PBE predicts that trigonal Ir2Ag3Cu11 [P3m1] has an average DOS within approximately ±0.4 eV of the Fermi level of 0.440 states/eV per atom.
optB88-vdW gives hexagonal Ta2CrCN2 [P-6m2] a calculated band gap Eg of 0.0 eV.
PBEsol gives InGaSb2 [P3m1] (+1.8% shear strain between [1-100] and [0001]) an energy difference ΔE with respect to the unstrained lattice of 0.606 meV per atom and a shear stress σs of 0.343 GPa.
HSEsol gives tetragonal Ba2HfPbO6 [P4/mmm] (on the lattice of Ba2TiPbO6) a calculated smallest valence-to-conduction band gap at the same k-point of 2.362 eV.